Computed values

the (1 5 0) Hf2Zn3 surface (space group Cmcm, No. 63) was studied in r2SCAN, where its surface formation energy equals 1.77 J m-2.

the (1 1 0) Li5Mg2Ag5 surface (space group C2/m, No. 12) was studied in r2SCAN, where its surface formation energy equals 0.78 J m-2.

Within r2SCAN, the (0 4 1) Tb2Co2In surface (space group Cmmm, No. 65) is found to have a surface formation energy of 1.21 J m-2.

Within r2SCAN, the (1 1 6) W3Mo4 surface (space group I4/mmm, No. 139) is found to have a surface formation energy of 3.54 J m-2.

the (10-13) TbCrTeO6 surface (space group P-31c, No. 163) was studied in r2SCAN+U (remark: may be polar), where its surface formation energy equals 1.38 J m-2.

the (10-11) Sc2MgO surface (space group P6_3/mmc, No. 194) was studied in r2SCAN, where its surface formation energy equals 1.18 J m-2.

Within r2SCAN, the (01-12) ZrTa2C3 surface (space group P-3m1, No. 164) is found to have a surface formation energy of 1.73 J m-2.

Within r2SCAN+rVV10, the (0 1 2) Hf2NiAs surface (space group P2_1/m, No. 11) (NM calculation) is found to have a surface formation energy of 1.85 J m-2.

Within r2SCAN, the (1 0 -2) Mn3Al2B2 surface (space group P2/m, No. 10) is found to have a surface formation energy of 1.96 J m-2.

the (1 1 2) LaB2C2 surface (space group P4/mbm, No. 127) was studied in PBEsol, where its surface formation energy equals 1.77 J m-2.

the (2 0 1) CaMg4Ir surface (space group Pmma, No. 51) was studied in r2SCAN, where its surface formation energy equals 0.82 J m-2.

Within r2SCAN, the (0 0 1) ordered GdI0.5Cl2.5 surface (space group Pm, No. 6) is found to have a surface formation energy of 0.03 J m-2.

Within r2SCAN+rVV10, the (11-20) surface of Ga2TeS (space group P3m1) (remark: perhaps lowered by a distortion) is found to have a surface formation energy of 0.31 J m-2.

the (0 0 1) titanium(IV) carbonate surface (space group P2_1/c, No. 14) was studied in r2SCAN, where its surface formation energy equals 0.50 J m-2.

Within r2SCAN, the (1 1 0) ordered In0.5Ga0.5O surface (space group Ima2, No. 46) (remark: perhaps lowered by a distortion) is found to have a surface formation energy of 0.52 J m-2.

The (411) surface of Y12Pd6Al (space group Im-3) was studied in r2SCAN, where its surface formation energy equals 1.25 J m-2.

the (0 2 1) double perovskite NaLaMgWO6 surface (space group C2/m, No. 12) was studied in r2SCAN, where its surface formation energy equals 1.10 J m-2.

Within r2SCAN, the (150) surface of Nd2Rh4Sn3 (space group Cmce) is found to have a surface formation energy of 1.24 J m-2.

the (11-20) ordered ZnTe0.25S0.75 surface (space group R3m, No. 160) was studied in r2SCAN, where its surface formation energy equals 0.31 J m-2.

the (1 0 0) Li2Mn2Si2O7 surface (space group Ama2, No. 40) was studied in r2SCAN+U+rVV10, where its surface formation energy equals 1.03 J m-2.

Within r2SCAN, the (20-21) CaZn2N2 surface (space group P-3m1, No. 164) is found to have a surface formation energy of 1.10 J m-2.

Within r2SCAN, the (1 2 1) Sc3Cu4Ge4 surface (space group Immm, No. 71) is found to have a surface formation energy of 1.31 J m-2.

Within r2SCAN+rVV10, the (2 1 1) scandium pyrogermanate surface (space group Fd-3m, No. 227) (remark: may be polar) is found to have a surface formation energy of 2.29 J m-2.

the (0 1 0) Ba3Ag3Au2 surface (space group Cmcm, No. 63) was studied in r2SCAN, where its surface formation energy equals 0.48 J m-2.

Within r2SCAN, the (1 1 1) LaMg4Ag2 surface (space group P4_2/mnm, No. 136) is found to have a surface formation energy of 0.99 J m-2.

Within r2SCAN, the (130) surface of Fe5Ir (space group Cmmm) is found to have a surface formation energy of 2.65 J m-2.

the (10-11) AlB2-type manganese diboride surface was studied in r2SCAN, where its surface formation energy equals 1.74 J m-2.

The (0001) surface of Fe6SiB2 (space group P-62m) was studied in r2SCAN, where its surface formation energy equals 2.14 J m-2.

the (1 1 0) TlIn3Se4 surface (space group I422, No. 97) was studied in r2SCAN+rVV10, where its surface formation energy equals 0.29 J m-2.

the (0 2 1) Na3BiO4 surface (space group P2/c, No. 13) was studied in r2SCAN, where its surface formation energy equals 0.76 J m-2.

The (0 0 1) facet of Ba5Nb2O9(O2) (space group C2/c, No. 15) was studied in r2SCAN, where its surface formation energy equals 0.62 J m-2.

The (101) surface of Nb5Ge4 (space group Pnma) was studied in PBEsol, where its surface formation energy equals 1.72 J m-2.